Calculated properties

LAK on r²SCAN geometries predicts that an H atom (neighbours Zn at 1.63 Å (which has 4 O); nearest O at 2.31 and 2.48 Å; H at 1.30 Å) at two interstitial H from a split H2 (charge 0; as one H on metal and a hydroxyl; the metals nearest to either H are Zn at 1.6 Å, Zn at 2.3 Å, Zn at 2.4 Å, Zn at 2.4 Å and Zn at 2.6 Å) in In-Zn-O in the amorphous phase (In:Zn at. ratio 1:3) (remark: such values missed their lab check, which had only other elements; a learned potential made the glass) has a ²H NMR quadrupolar coupling parameter C_Q of 0.054 MHz and an asymmetry η_Q of the quadrupole coupling tensor of 0.55.

G0W0@ωB97X-D3(BJ)//ωB97X-D3(BJ) gives gaseous Al(NEt2)3 (name: tris(diethylamido)aluminium) (remark: not checked against measurements) an E_B of occupied level 20 (numbered from the HOMO, degenerate levels grouped) of 27.1 eV.

rev-vdW-DF2//r²SCAN+rVV10 gives the reaction Cu(CH3CN)* + Cl* → Cu vacancy + CuCl(CH3CN)(g) at a top Cu atom (originally bonded to 3 Cl) on CuCl(110) (1.60 nm² cell) (remark: not checked against measurements; the whole slab distorted, so it may not be the real surface) an energy to desorb the etch product of 1.41 eV.

ωB97M-V//ωB97X-D3(BJ) predicts that gaseous Co(cyclo[C(CH2CH2)CHCHCHCH])(EtCp) (remark: a species has a lower, rearranged form) has a multiplicity of the electronic ground state of 3.

PBEsol ΔSCF on r²SCAN+rVV10 geometries predicts that a Cl atom (bonded to 2 Hf of the surface) of reacted TaCl5 (split into Cl4Ta (on Hf and O) and Cl (on Hf)) on clean monoclinic HfO2(001) slab (θ = 0.95 nm⁻²) (remark: its lab check passed, but had no case like this; the surface is metastable, as it has a lower form; other products may be lower) has a Cl 2p3/2 binding energy (referenced to the vacuum level of the adsorbate-free surface, calibrated to one measured line) of 204.35 eV.

ωB97M-V//ωB97X-D3(BJ) predicts that gaseous LaCl2(OEt) (name: dichloro(ethoxo)lanthanum) has an O 2p weight in the hole orbital created by vertical ionization of 63 %, a H 1s weight in the hole orbital created by vertical ionization of 15 %, a Cl 3p weight in the hole orbital created by vertical ionization of 11 %, a C 2p weight in the hole orbital created by vertical ionization of 7 % and an RMS radius of the vertically ionized orbital of 1.9 Å.

HSE06 predicts that a Si atom (bonded to 3 Si at 2.31 to 2.36 Å and 1 Sb at 2.62 Å; bonded to the added Sb; 2.0 Å into the Si from the interface) at a Si dangling bond (backed by two Si and one O) with Sb in place of the Si (charge 0; 0.1 Å into the Si from the interface) in a stack of HfO2/Si(001) (remark: one small model of the interface) has a ground-state intrinsic atomic orbital charge q_IAO of Si of -0.13 e.

HSE06 on r²SCAN geometries gives an O atom (bonded to 4 Zn; 2.89 Å from the defect) at an O vacancy holding two H (charge 0; as two H on metals; the missing O was bonded to 1 Ga and 3 Zn; nearest metals Zn at 1.9 Å, Zn at 2.0 Å, Zn at 2.5 Å, Ga at 3.2 Å and Zn at 3.3 Å) in amorphous indium gallium zinc oxide with an atomic ratio of In:Ga:Zn = 2:1:3 (remark: such values missed their lab check; a learned potential made the glass) a ¹⁷O NMR quadrupolar coupling parameter C_Q of 3.00 MHz.

rev-vdW-DF2 gives the reaction CH3CH2OH* → CH3CHOH* + H* on Rh(111) precovered with 2.5 Me-amd per nm² (1.57 nm² cell, Me-amd: N,N'-dimethylacetamidinate) a breaking C-H bond distance at the TS of 1.57 Å, a transition-state imaginary-mode wavenumber with immobile slab atoms, sign dropped of 654 cm-1, a net Bader charge of the adsorbate at the transition state of -0.06 e and an E_ZPE(TS) − E_ZPE(IS) of -0.16 eV.

G0W0@ωB97X-D3(BJ)//ωB97X-D3(BJ) predicts that gaseous GaCl2(dmae) (name: dichloro(2-dimethylaminoethoxo)gallium) (remark: not checked against measurements) has an E_B of occupied level 2 (numbered from the HOMO, degenerate levels grouped) of 10.7 eV, an E_B of occupied level 3 (numbered from the HOMO, degenerate levels grouped) of 11.1 eV, an E_B of occupied level 4 (numbered from the HOMO, degenerate levels grouped) of 11.2 eV, an E_B of occupied level 5 (numbered from the HOMO, degenerate levels grouped) of 11.6 eV, an E_B of occupied level 6 (numbered from the HOMO, degenerate levels grouped) of 12.0 eV and an E_B of occupied level 7 (numbered from the HOMO, degenerate levels grouped) of 12.4 eV.

r2SCAN gives an In atom (neighbours O at 2.12, 2.17, 2.17, 2.21 and 2.36 Å; H at 1.92 Å; nearest metal In at 3.14 Å; 1.92 Å from the defect) at an O vacancy holding one H (charge +1; as H on metal; the missing O was bonded to 3 In and 1 Zn; nearest metals In at 2.1 Å, In at 2.2 Å, Zn at 2.6 Å, In at 2.7 Å and Zn at 2.9 Å) in amorphous indium gallium zinc oxide with an atomic ratio of In:Ga:Zn = 3:1:1 (remark: such values missed their lab check, which had only other elements; a learned potential made the glass) a ¹¹⁵In nuclear quadrupole coupling constant (C_Q) of -75 MHz and an asymmetry η_Q of the quadrupole coupling tensor of 0.54.

HSE06 predicts that Ag on Zn's site next to Li on Zn's site in wurtzite ZnO (P63mc) (charge -1, spin 1/2, about Cs symmetry, nucleus: O with 1 Li at 1.92 Å and 3 Zn at 1.93 Å, 4.6 Å from the atom with the most spin) has a smallest-magnitude principal value of the ¹⁷O hyperfine tensor of -0.10 MHz, a principal component of A(¹⁷O) with the second-largest magnitude of -0.15 MHz, a ¹⁷O principal hyperfine coupling constant (largest in magnitude) of -4.42 MHz and a core-polarization contribution to the ¹⁷O isotropic hyperfine coupling constant of 1.14 MHz.

DD-r²SCAN predicts that As on Si's site next to Cl on C's site in 4H-SiC (P63mc) (on the hexagonal site of C and the hexagonal site of Si, net spin 1 μB at charge +1 and 0 μB at charge 0) (remark: depends on the cell's size) has a generalized coordinate change ΔQ, charge states +1/0 of 1.00 amu^½ Å and a maximum atomic displacement between charge states +1 and 0 of 0.13 Å.

HSE06 gives a Si–C defect pair (Si_N–C_N) in beta-trisilicon tetranitride (charge -1, spin 1/2, on the N site with 3 Si at a mean 1.73 Å and the N site with 3 Si at a mean 1.73 Å, about C1 symmetry, nucleus: Si with 1 C at 1.95 Å and 3 Si at 2.11 to 2.19 Å, part of the defect, 2.11 Å from the atom with the most spin) (remark: this charge is never the stable one; the isotropic part lacks core polarization) a ²⁹Si HFC A_xx (principal value of smallest magnitude) of -34.2 MHz, a ²⁹Si principal hyperfine coupling constant (intermediate in magnitude) of -41.7 MHz and a largest-magnitude principal component of A(²⁹Si) of -64.4 MHz.

DD-r²SCAN predicts that a H–F defect pair (H_i–F_O) in ordered Hf0.5Zr0.5O2 (Pc, #7) (O site, CN = 1 Hf + 2 Zr, ⟨d⟩ = 2.11 Å, M = 1 μB (q = -1) and 0 μB (q = -2)) (remark: one charge is never the lowest (negative U); from an extrapolated curve; such values missed their lab check) has a relaxation energy in charge state -2, from the equilibrium geometry of charge state -1 of 2.29 eV.

HSE06 gives a H–Sn defect pair (H_i–Sn_Si) in alpha-quartz silicon(IV) oxide (global-minimum configuration found for each charge state) (remark: the supercell may bias an open shell's anisotropy; depends on the cell's size; not checked against measurements) a CTL (0/-1) referenced to the valence band edge, cell volume changed hydrostatically by -1.5% of 4.333 eV, a CTL (0/-1) referenced to the valence band edge, cell volume changed hydrostatically by +1.5% of 4.247 eV, a CTL (0/-1) referenced to the valence band edge, -2% in-plane biaxial strain on (001) of 4.363 eV, a CTL (0/-1) referenced to the valence band edge, +2% in-plane biaxial strain on (001) of 4.228 eV, a thermodynamic transition level (0/-1) relative to the valence band maximum, uniaxial stress along [100] giving -1% strain, energetically preferred orientation of 4.300 eV and a thermodynamic transition level (0/-1) relative to the valence band maximum, uniaxial stress along [100] giving +1% strain, energetically preferred orientation of 4.265 eV.

PBEsol on HSE06 geometries gives Al on Ga's site next to Fe on Ga's site in wurtzite GaN (P63mc) (charge 0, spin 5/2, about C1 symmetry, nucleus: Ga with 4 N at 1.94 to 1.96 Å, 3.17 Å from the atom with the most spin) (remark: the isotropic part lacks core polarization) a ⁶⁹Ga isotropic hyperfine coupling of 9.89 MHz and a dipolar hyperfine coupling T(⁶⁹Ga) (A∥ = A_iso + 2T) of 1.18 MHz.

HISS predicts that a vacant Si site holding 4 added H near the interface between amorphous SiO2 and the amorphous InGaZnO4 beneath it (1.8 Å deep in a-SiO2, measured from interface 1) (remark: one site in one model; includes a wider rearrangement of the stack; the same calculation in HSE06 missed its lab check) has an E_t − E_v (+2/+1), a-InGaZnO4 of 1.10 eV.

HSE06 gives Cr on the Si site in disilicon dinitride oxide (Cmc21, #36) (charge -2, spin 2, about C1 symmetry, nucleus: Si with 1 O at 1.58 Å and 3 N at 1.74 to 1.75 Å, 2.98 Å from the atom with the most spin) a Voronoi atomic spin population ρ of 0.013 electrons, a s-projected spin magnetization within the atom's PAW sphere of 0.002 electrons, a PAW-sphere p spin population of the atom of 0.003 electrons and a d-orbital spin population in the atom's PAW sphere of 0.003 electrons.

r2SCAN predicts that an O atom (neighbours Zn at 1.88 Å (which has 5 O), Zn at 1.90 Å (4 O), In at 2.05 Å (5 O)) in In-Zn-O in the amorphous phase (In:Zn at. ratio 2:1) (defect-free, melt-quenched sample 8) (remark: not checked against measurements; a learned potential made the glass) has a ΔE_B(O 1s, initial state) with respect to the pristine-film O average of -0.75 eV.

PBEsol on HSE06 geometries gives a vacancy–N defect pair (V_La–N_O) in hexagonal lanthanum(III) oxide (P-3m1, #164) (charge -3, spin 1/2, on the O site with 6 La at a mean 2.73 Å, about C1 symmetry, nucleus: La with 6 O at 2.37 to 2.78 Å and 1 N at 2.42 Å, 2.42 Å from the atom with the most spin) (remark: the isotropic part lacks core polarization) a ¹³⁹La Fermi contact hyperfine coupling of 214 MHz and an anisotropic HF constant b of ¹³⁹La (defined by A∥ = a + 2b) of 75.2 MHz.

r²SCAN with semicore states gives a Zn atom (bonded to 4 O at 1.90 to 2.11 Å) in amorphous InGaZnO4 generated with a cooling rate of 3 K/ps (defect-free, melt-quenched sample 6) (remark: such values missed their lab check; a learned potential made the glass) a ⁶⁷Zn quadrupolar coupling constant C_Q of 26.0 MHz.

r²SCAN+rVV10 on r²SCAN geometries gives cleavage on the (210) plane of SrO (Fm-3m) (cut between atomic planes 1.15 Å apart, with Sr and O outermost on both sides) (remark: not checked against measurements) a rigid W_sep (both faces together, unrelaxed) of 2.68 J m⁻² and a critical stress σ_c for rigid cleavage, estimated at the r²SCAN peak-stress opening of 14.5 GPa.

harmonic transition-state theory on rev-vdW-DF2 predicts that the Al(C2H5)3* → Al(C2H5)2* + C2H5* step on a mixed Al/Sc-terminated Al3Sc(111) slab carrying 2.5 co-adsorbed acac per nm² (2.03 nm² cell, acac: acetylacetonate) (remark: this method missed its lab check on clean surfaces' barriers; the layer rearranges into a higher form than its reference, and a lower one may exist; may be too fast, as any rise to the separated fragments isn't counted) has a 200 °C forward rate constant, log10(k/s⁻¹) of 5.6, a 300 °C forward rate constant, log10(k/s⁻¹) of 6.8 and a 400 °C forward rate constant, log10(k/s⁻¹) of 7.6.

r²SCAN+rVV10 gives Si/C co-substituted wurtzite Al0.75Sc0.25N (2.08% of cation sites Si, 2.08% of anion sites C) (stress-free, one Al35Sc12SiCN47 SQS, homogeneous ferroelectric reversal along the path through the layered-hexagonal nonpolar reference) (remark: not checked against measurements) a ferroelectric switching barrier of 131.4 meV per formula unit, a total energy change on polarization reversal with the dopant configuration frozen of 19.3 meV per formula unit and a P_sp (half the switching charge along c) of 117.7 μC/cm².

HSE06 on r²SCAN geometries gives an O atom (bonded to 1 In and 3 Zn; to 2 In and 2 Zn without the defect; 3.69 Å from the defect) at interstitial H (charge -1; as a hydroxyl; nearest metals Zn at 2.7 Å, In at 2.7 Å, Zn at 2.8 Å, Zn at 3.1 Å and Zn at 3.1 Å) in In-Zn-O in the amorphous phase (In:Zn at. ratio 1:2) (remark: such values missed their lab check; a learned potential made the glass; it may ionize in a larger cell; metals trap two of the electrons, and in HSE06 such forms are almost never as stable as charge +1; includes a lasting rearrangement of the glass) a ¹⁷O NMR quadrupolar coupling parameter C_Q of -2.35 MHz.

rev-vdW-DF2 predicts that the reaction Ir(hfac)(CO)2(g) + 9/2 CH3CH2OH(g) → Ir(s) + 9/2 CH3CHO(g) + 3/2 C2H2(g) + 4 CO(g) + 1/2 H2(g) + 6 HF(g) (hfac: hexafluoroacetylacetonate) (remark: this method missed its lab check, putting depositions too far uphill) has an electronic reaction energy ΔE_r of 7.56 eV, a free energy change of the reaction at 200 °C, 1 bar of each gas of -1.72 eV, a free energy change of the reaction at 300 °C, 1 bar of each gas of -3.41 eV and a free energy change of the reaction at 400 °C, 1 bar of each gas of -5.11 eV.

r²SCAN+rVV10 predicts that an Al atom (in CH3Al; bonded to C, and to N of the surface) of the adsorbed product of the step AlMe2* → AlMe* + Me* (earlier: AlMe3 monomer dissociates at its bond to Me) on bare, unpassivated (100) TiN (θ = 0.86 nm⁻²) (remark: the program warned about the relaxation's electronic state; the product may have lower forms) has a bonded Al–C distance of 2.03 Å, a length of the Al-N bond to the substrate of 1.93 Å and a height relative to the topmost heavy atom of the surface before adsorption of 1.9 Å.

rev-vdW-DF2 predicts that an ordered monolayer of the carboxylic acid C7H5F9O2 (R-COOH → RCOO* + ½ H2, R = 1H,1H,2H,2H-perfluorohexyl) on pristine W(110) (1-molecule cell, 2.36 molecules/nm²) (remark: this kind of calculation missed its lab check; such tilts were far too large; a carboxylate has bent over, and binds through its carbon too) has an inclination of the molecular tails to the surface normal of 61 degrees.

HSE06 on r²SCAN+rVV10 geometries gives zb-GaN:Mg,Ge with Mg on 12.5% and Ge on 12.5% of cation sites (zero external stress, random alloy modelled by one Ga36Mg6Ge6N48 SQS) (remark: not checked against measurements) a relative energy with respect to the wurtzite phase of -6.2 meV per formula unit.

ωB97M(2) with measured sublimation enthalpies and rev-vdW-DF2's formation energy of the solid predicts that the reaction Mo((CH3)3CN)2(N(CH3)2)2(g) + 2 SiH3N(CH3)2(g) → MoSi2(s) + 2 CH3C(CH2)CH3(g) + 2 CH3NCH2(g) + 4 HCN(g) + 9 H2(g) (remark: the same calculation in ωB97M-V missed its lab check) has a ΔH(298 K) of reaction of 7.54 eV.

HISS predicts that an unsaturated bond on a Ge atom bonded to three other Ge atoms, close to the interface of Al2O3 on Ge(001) (0.7 Å into the Ge from interface 1, the upper (001) face of Ge against Al2O3, total charge 0, reaction: among the atoms of Ge• + HCl, a step that breaks Ge-Ge, O-H and O-Al and forms Ge-H and Ge-Cl) (remark: one path at one site in one model; a more direct path may be much lower; not checked against measurements) has a backward barrier of 0.64 eV.